First-principles data

formula & symmetry & system & functional & result \\
\hline
HfMnRu2 & Fm-3m & 99Ru Mössbauer spectrum & r²SCAN & chemical isomer shift of Ru relative to ruthenium metal -0.18 mm/s; electric quadrupole interaction parameter eQV_zz for ruthenium 0.09 mm/s; principal component of the electric field gradient at the ruthenium site 1.21 ×10²¹ V/m²; Ru quadrupolar asymmetry parameter η_Q 0.00 \\
Au4RuY5 & P4/mmm, no. 123 & Ru-99 Mossbauer data & r²SCAN & chemical isomer shift of Ru relative to ruthenium metal -0.18 mm/s; electric quadrupole interaction parameter eQV_zz for ruthenium 0.16 mm/s; principal component of the electric field gradient at the ruthenium site 2.02 ×10²¹ V/m²; Ru quadrupolar asymmetry parameter η_Q 0.00 \\
MnRuIrSn & F-43m & 99Ru Mössbauer spectrum & r²SCAN & chemical isomer shift of Ru relative to ruthenium metal -0.67 mm/s; electric quadrupole interaction parameter eQV_zz for ruthenium 0.07 mm/s; principal component of the electric field gradient at the ruthenium site 0.85 ×10²¹ V/m²; Ru quadrupolar asymmetry parameter η_Q 0.00 \\
6H-perovskite Ru2ErBa3O9 & - & Ru-99 Mossbauer data & r²SCAN & chemical isomer shift of Ru relative to ruthenium metal -0.07 mm/s; electric quadrupole interaction parameter eQV_zz for ruthenium -0.73 mm/s; principal component of the electric field gradient at the ruthenium site -9.48 ×10²¹ V/m²; Ru quadrupolar asymmetry parameter η_Q 0.00 \\
V2CrRu & P4/mmm & 99Ru Mössbauer spectrum & r²SCAN & chemical isomer shift of Ru relative to ruthenium metal 0.22 mm/s; electric quadrupole interaction parameter eQV_zz for ruthenium 0.32 mm/s; principal component of the electric field gradient at the ruthenium site 4.15 ×10²¹ V/m²; Ru quadrupolar asymmetry parameter η_Q 0.00 \\
RuCuZnGa & F-43m & 99Ru Mössbauer spectrum & r²SCAN & chemical isomer shift of Ru relative to ruthenium metal -0.53 mm/s; electric quadrupole interaction parameter eQV_zz for ruthenium 0.00 mm/s \\
ordered Ta0.5Nb2.5Ru & I4/mmm, no. 139 & Ru-99 Mossbauer data & r²SCAN & chemical isomer shift of Ru relative to ruthenium metal 0.05 mm/s; electric quadrupole interaction parameter eQV_zz for ruthenium 0.64 mm/s; principal component of the electric field gradient at the ruthenium site 8.29 ×10²¹ V/m²; Ru quadrupolar asymmetry parameter η_Q 0.12 \\
Li2CaRuCl8 & P-1 & 99Ru Mössbauer spectrum & r2SCAN+rVV10 & chemical isomer shift of Ru relative to ruthenium metal -0.40 mm/s; electric quadrupole interaction parameter eQV_zz for ruthenium 1.18 mm/s; principal component of the electric field gradient at the ruthenium site 15.3 ×10²¹ V/m²; Ru quadrupolar asymmetry parameter η_Q 0.49 \\